substitutional B (on Si) at the (011) twin interface in Strukturbericht C54 TiSi2, solute coverage 3.53 nm⁻², axes a < b < c by r2SCAN meta-GGA → shortest B–Si interatomic distance 2.06 Å, shortest B–Ti interatomic distance 2.39 Å, Bader partial charge on the B solute -1.17 e, dilation normal to the GB plane relative to the clean GB -0.15 Å